Simulation summary

| Crystal | Case | Functional | Remark | Shortest adsorbate–surface N–Rh distance [angstrom] |
|---|---|---|---|---|
| Sn(NMe2)4 adsorbed on bare Rh(111) | coverage 1.01 per nm², intact | vdW-DF2 | partly dissociated, with a bond stretched by over 18%; at best metastable, as a reacted form is lower in r2SCAN+rVV10 | 2.14 |